Calculated properties

Formula  Case  Method  Remark  Result
3-atom manganese nucleus on the clean monoclinic HfO2(-111) surface  lowest-energy structure found, unreacted with the surface  rev-vdW-DF2  the same calculation in r2SCAN+rVV10 missed its lab check; rests on an intact structure that is metastable against reacting with the surface  binding energy per atom against isolated adatoms (positive if bound) 0.47 eV; energy to detach one atom as an isolated adatom 0.68 eV
In_3 on bare β-Mo2N-type tetragonal W2N(001)  lowest-energy structure found, unreacted with the surface  DFT (PBEsol)  the same calculation in r2SCAN+rVV10 missed its lab check; the surface is metastable, as it has a lower form  binding energy per atom against isolated adatoms (positive if bound) -0.03 eV; energy to detach one atom as an isolated adatom 0.23 eV; binding energy per atom against free atoms (positive if bound) 3.47 eV
Ru_6 cluster adsorbed on Mo(110)  lowest-energy structure found, unreacted with the surface  DFT (PBEsol)  the same calculation in r2SCAN+rVV10 missed its lab check  binding energy per atom against isolated adatoms (positive if bound) 0.12 eV; energy to detach one atom as an isolated adatom 0.07 eV; energy per atom relative to the bulk metal 0.45 eV; binding energy per atom against free atoms (positive if bound) 7.32 eV; energy to split into adsorbed clusters of 4 and 2 atoms 0.19 eV; energy to split into adsorbed clusters of 3 and 3 atoms 0.18 eV
3-atom W nanocluster on adsorbate-free beta-Mo2N(001)  lowest-energy structure found, unreacted with the surface  DFT (PBEsol)  the same calculation in r2SCAN+rVV10 missed its lab check; rests on an intact structure that is metastable against reacting with the surface  binding energy per atom against isolated adatoms (positive if bound) 0.56 eV; energy to detach one atom as an isolated adatom 1.22 eV; energy per atom relative to the bulk metal 2.21 eV; binding energy per atom against free atoms (positive if bound) 6.93 eV
2-atom Ru cluster on bare Ti-terminated TiN(111)  lowest-energy structure found, unreacted with the surface  DFT (PBEsol)  the same calculation in r2SCAN+rVV10 missed its lab check; includes a change of the slab's own moment; the program warned about an electronic state; the slab's magnetism may be an artefact  binding energy per atom against isolated adatoms (positive if bound) -0.01 eV; energy to detach one atom as an isolated adatom -0.02 eV
a 4-atom Rh cluster on bare α-Al2O3(0001)  lowest form found, unreacted with the surface  rev-vdW-DF2  the same calculation in r2SCAN+rVV10 missed its lab check; the flat form isn't level  binding energy per atom against isolated adatoms (positive if bound) 1.53 eV; energy to detach one atom as an isolated adatom 2.86 eV; energy per atom relative to the bulk metal 2.28 eV; binding energy per atom against free atoms (positive if bound) 3.83 eV; energy to split into adsorbed clusters of 2 and 2 atoms 3.31 eV
5 Sb atoms clustered on an α-cristobalite SiO2(101) surface having 4.9 single surface hydroxyls (one OH per Si) per nm²  lowest-energy structure found, unreacted with the surface  DFT (PBEsol)  the same calculation in r2SCAN+rVV10 missed its lab check  binding energy per atom against isolated adatoms (positive if bound) 2.46 eV; energy to detach one atom as an isolated adatom 1.78 eV; binding energy per atom against free atoms (positive if bound) 2.50 eV; energy to split into adsorbed clusters of 3 and 2 atoms 2.52 eV
Ta2 supported on H-capped Si(111), with a single H atom per top-layer Si atom  putative ground state, reactive adsorption included  r2SCAN+rVV10  this method missed its lab check; it reacts with the surface, and a lower structure may well be missing  binding energy per atom against isolated adatoms (positive if bound) 0.77 eV; energy per atom relative to the bulk metal 2.79 eV; binding energy per atom against free atoms (positive if bound) 5.51 eV
supported Au4 cluster on the bare (10-10) facet of ZnO in the wurtzite (B4) structure  lowest-energy structure found, unreacted with the surface  HSE06+D3(BJ)//r2SCAN+rVV10  the same calculation in r2SCAN+rVV10 missed its lab check; a larger cell may hold a lower, longer shape  binding energy per atom against isolated adatoms (positive if bound) 1.04 eV; binding energy per atom against free atoms (positive if bound) 2.46 eV; energy to split into adsorbed clusters of 2 and 2 atoms 0.52 eV
a 5-atom Cu cluster on Ru(0001)  lowest form found, unreacted with the surface  RPBE  the same calculation in r2SCAN+rVV10 missed its lab check  binding energy per atom against isolated adatoms (positive if bound) 0.20 eV; energy to detach one atom as an isolated adatom 0.32 eV; energy per atom relative to the bulk metal 0.05 eV; binding energy per atom against free atoms (positive if bound) 2.98 eV; energy to split into adsorbed clusters of 3 and 2 atoms 0.42 eV
Nb_5 cluster adsorbed on Cu(111)  lowest-energy structure found, unreacted with the surface  DFT (PBEsol)  the same calculation in r2SCAN+rVV10 missed its lab check  binding energy per atom against isolated adatoms (positive if bound) 2.21 eV; energy to detach one atom as an isolated adatom 2.43 eV; energy per atom relative to the bulk metal 1.55 eV; energy to split into adsorbed clusters of 3 and 2 atoms 2.32 eV
Ni_5 cluster on monolayer WS2  lowest-energy structure found, unreacted with the surface  r2SCAN+rVV10  this method missed its lab check  binding energy per atom against isolated adatoms (positive if bound) 0.15 eV; energy to detach one atom as an isolated adatom 0.26 eV; energy per atom relative to the bulk metal 1.70 eV; binding energy per atom against free atoms (positive if bound) 3.14 eV; energy to split into adsorbed clusters of 3 and 2 atoms 0.35 eV
Rh_2 cluster adsorbed on Pt(111)  lowest-energy structure found, unreacted with the surface  r2SCAN+rVV10  this method missed its lab check; includes a change of the slab's own moment; the program warned about an electronic state  binding energy per atom against isolated adatoms (positive if bound) 0.35 eV; energy to detach one atom as an isolated adatom 0.71 eV
Cu_2 cluster adsorbed on Ta(110)  lowest-energy structure found, unreacted with the surface  r2SCAN+rVV10  this method missed its lab check  binding energy per atom against isolated adatoms (positive if bound) 0.05 eV; energy to detach one atom as an isolated adatom 0.10 eV; energy per atom relative to the bulk metal -0.01 eV; binding energy per atom against free atoms (positive if bound) 4.14 eV
a 3-atom Rh cluster on bare TiC(100)  lowest form found, unreacted with the surface  RPBE  the same calculation in r2SCAN+rVV10 missed its lab check; rests on an intact structure that is metastable against reacting with the surface  binding energy per atom against isolated adatoms (positive if bound) 0.46 eV; energy to detach one atom as an isolated adatom 0.65 eV; energy per atom relative to the bulk metal 0.89 eV; binding energy per atom against free atoms (positive if bound) 4.10 eV
aluminum cluster (n = 4) on a bare GaN(10-10) substrate  lowest-energy structure found, unreacted with the surface  DFT (PBEsol)  the same calculation in r2SCAN+rVV10 missed its lab check  binding energy per atom against isolated adatoms (positive if bound) 0.68 eV; energy to detach one atom as an isolated adatom 1.17 eV; energy per atom relative to the bulk metal 0.17 eV; binding energy per atom against free atoms (positive if bound) 3.64 eV; energy to split into adsorbed clusters of 2 and 2 atoms 1.11 eV
a 5-atom Sb cluster on a free monolayer of MoS2, with one top S in 16 missing  lowest form found, unreacted with the surface  rev-vdW-DF2  the same calculation in r2SCAN+rVV10 missed its lab check; each separated part has a vacancy of its own  binding energy per atom against isolated adatoms (positive if bound) -0.59 eV; energy to detach one atom as an isolated adatom -0.55 eV; energy to split into adsorbed clusters of 3 and 2 atoms 1.17 eV
W_5 cluster on monolayer MoSe2  lowest-energy structure found, unreacted with the surface  rev-vdW-DF2  the same calculation in r2SCAN+rVV10 missed its lab check; rests on an intact structure that is metastable against reacting with the surface  binding energy per atom against isolated adatoms (positive if bound) 3.54 eV; energy to detach one atom as an isolated adatom 4.48 eV; energy to split into adsorbed clusters of 3 and 2 atoms 6.08 eV
Bi_3 cluster adsorbed on Ti(0001)  lowest-energy structure found, unreacted with the surface  DFT (PBEsol)  the same calculation in r2SCAN+rVV10 missed its lab check; the program warned about an electronic state; the slab's magnetism may be an artefact  binding energy per atom against isolated adatoms (positive if bound) 0.08 eV; energy to detach one atom as an isolated adatom 0.14 eV; binding energy per atom against free atoms (positive if bound) 4.56 eV
Re_2 cluster on monolayer WSe2  lowest-energy structure found, unreacted with the surface  r2SCAN+rVV10  this method missed its lab check; rests on an intact structure that is metastable against reacting with the surface  binding energy per atom against isolated adatoms (positive if bound) 1.84 eV; energy to detach one atom as an isolated adatom 3.68 eV; energy per atom relative to the bulk metal 5.33 eV; binding energy per atom against free atoms (positive if bound) 2.63 eV
a 3-atom Co cluster on monolayer 1T-PtSe2  lowest form found, unreacted with the surface  r2SCAN+rVV10  this method missed its lab check; rests on an intact structure that is metastable against reacting with the surface  binding energy per atom against isolated adatoms (positive if bound) 0.38 eV; energy to detach one atom as an isolated adatom 0.97 eV; binding energy per atom against free atoms (positive if bound) 2.74 eV
ruthenium cluster (n = 4) on a bare MgO(100) substrate  lowest-energy structure found, unreacted with the surface  DFT (PBEsol)  the same calculation in r2SCAN+rVV10 missed its lab check  binding energy per atom against isolated adatoms (positive if bound) 2.66 eV; energy to detach one atom as an isolated adatom 4.21 eV; energy per atom relative to the bulk metal 3.43 eV; binding energy per atom against free atoms (positive if bound) 4.34 eV; energy to split into adsorbed clusters of 2 and 2 atoms 4.40 eV
Pd_2/θ-TaN(0001)-Ta (clean surface, Ta-terminated)  lowest-energy structure found, unreacted with the surface  RPBE  the same calculation in r2SCAN+rVV10 missed its lab check  binding energy per atom against isolated adatoms (positive if bound) -0.05 eV; energy to detach one atom as an isolated adatom -0.09 eV; binding energy per atom against free atoms (positive if bound) 4.29 eV
a 5-atom Mo cluster on Al(111)  lowest form found, unreacted with the surface  RPBE  the same calculation in r2SCAN+rVV10 missed its lab check; rests on an intact structure that is metastable against reacting with the surface; a cluster reacted with the surface in this method  binding energy per atom against isolated adatoms (positive if bound) 1.39 eV; energy to detach one atom as an isolated adatom 1.69 eV; energy per atom relative to the bulk metal 1.61 eV; binding energy per atom against free atoms (positive if bound) 4.04 eV; energy to split into adsorbed clusters of 3 and 2 atoms 1.46 eV